Simulation summary

r2SCAN gives InAs doped to 10^19.7 cm⁻³ with zinc, grown at 800 °C in 10^−2.5 bar of hydrogen with the anion chemical potential a fraction 0.5 of the way from the anion-poor to the anion-rich limit, and subsequently annealed at 375 °C (remark: in holes, at the solubility limit) a log10 of the doping limit in cm⁻³ of 20.33.
HSE06 defect energies with mass action predicts that WSe2 doped to 10^19 cm⁻³ with niobium, grown at 1000 °C in 10^−3.5 bar of hydrogen with the anion chemical potential a fraction 0.3 of the way from the anion-poor to the anion-rich limit, and subsequently annealed at 425 °C (remark: in holes, at the solubility limit) has a log10 of the doping limit in cm⁻³ of 20.96.